Crystal, Space group, System, Theory, Substitution energy [eV]
ZnWO4, P2/c, "Si substituting for Zn, 1 in 4", HSE06, 0.4